Simulation summary

crystal	space group	system	method	transverse strain perpendicular to the loading direction and to [2-1-10] at 0.8% compressive strain [%]	transverse strain perpendicular to the loading direction and to [2-1-10] at 2% compressive strain [%]	transverse strain perpendicular to the loading direction and to [2-1-10] at 4% compressive strain [%]	transverse strain perpendicular to the loading direction and to [2-1-10] at 6% compressive strain [%]	transverse strain perpendicular to the loading direction and to [2-1-10] at 8% compressive strain [%]	transverse strain perpendicular to the loading direction and to [2-1-10] at 10% compressive strain [%]
LiTaO3	R3c, rhombohedral	structure type LiNbO3, compressive load ∥ [0001], other σij = 0	r²SCAN	0.3	0.6	1.2	1.9	2.6	3.3